- Al6OsReU4(10-10) surface [P-3m1, no. 164], slab thickness = 9.0 Å: DFT-r2SCAN density of states within about 0.2 eV of the Fermi energy 0.978 states/eV per atom, spin polarisation of the electronic states near the Fermi level 4.54 %, largest on-site spin moment 1.784 Bohr magnetons
- BiSb5SeTe8 [Cm, no. 8], 2D sheet, 2 monolayers: DFT (LDA) electron effective mass 0.09 mₑ
- AgRuO4 [I4_1/a, no. 88]: OFR2 calculated energy band gap 0.00 eV
- In7Te10 [R32, no. 155], Mg substituting for In (Mg_In) (site 1 of 3), 1/14 substitution: DFT-HSE06 calculated largest spacing between adjacent energy levels near the Fermi level 1.666 eV, calculated gap between the highest occupied and lowest unoccupied levels 0.000 eV
- In5KS8 [C2/m, no. 12], neutral In vacancy (V_In) (site 1 of 3), simulation box of 28 atoms: DFT-PBEsol calculated largest spacing between adjacent energy levels near the Fermi level 0.936 eV, calculated gap between the highest occupied and lowest unoccupied levels 0.000 eV
- Ga4Ba(100) surface [I4/mmm, no. 139], slab thickness = 6.8 Å: r2SCAN+SOC density of states within about 0.2 eV of the Fermi energy 0.531 states/eV per atom
- Al3Ir(100) surface [P4_2/mnm, no. 136], slab thickness = 13.1 Å: DFT-HSE06 calculated energy band gap 0.00 eV
- Ti6N5(110) surface [C2/m, no. 12], slab thickness = 12.8 Å: DFT-HSE06 (remark: doubtful: it includes the strain energy of another functional's geometry) specific surface energy 2.60 J m⁻²
- Bi2Ca2O7 [Imma, no. 74], Sb substituting for Bi (Sb_Bi) (site 1 of 2), 1/8 substitution: DFT-r2SCAN calculated largest spacing between adjacent energy levels near the Fermi level 0.997 eV, calculated gap between the highest occupied and lowest unoccupied levels 0.997 eV
- MoB [Pnma, no. 62]: DFT-PBEsol formation energy -0.53 eV atom⁻¹ [expt.: MoB (phase not stated): formation enthalpy -0.455 eV/atom (298 K)]
- Ni3Co3La3As5P [P1, no. 1], pair in the middle configuration: DFT (LDA) density of states within about 0.4 eV of the Fermi energy 0.625 states/eV per atom
- Au2Sc3Mg [Pmc2_1, no. 26], In substituting for Mg (In_Mg), 1/4 substitution: DFT-HSE06 density of states within about 0.4 eV of the Fermi energy 0.427 states/eV per atom
- Ga2Ir2ScMg [P-3m1, no. 164]: DFT-HSE06 (remark: doubtful: it includes the strain energy of another functional's geometry) formation energy -0.73 eV atom⁻¹
- CdAg2SiSSe3 [Cm, no. 8]: DFT-PBEsol transverse elastic wave velocity in the polycrystal 1.723 km/s, ΘD (elastic) 200.6 K
- Pt3IrCa2Si4 [C222, no. 21], Zr substituting for Ca (Zr_Ca), 1/6 substitution: DFT-r2SCAN density of states within about 0.4 eV of the Fermi energy 0.342 states/eV per atom
- NbLiO2(11-20) surface [R3m, no. 160], slab thickness = 7.2 Å: HISS+SOC calculated energy band gap 1.21 eV